DFT results

## Ba<sub>3</sub>LiO<sub>6</sub>Sb (space group R-3c, rhombohedral)
r2SCAN results
V/N: 16.1 Å3/atom

## Pd2AuSn (space group Fm-3m)
r2SCAN results
V/N: 16.8 Å3/atom

## SrPdGaSi2 (space group I-4m2)
r2SCAN results
V/N: 18.7 Å3/atom

## CuKS<sub>3</sub>Y (space group P2<sub>1</sub>/m, monoclinic)
r²SCAN+rVV10 results
V/N: 24.4 Å3/atom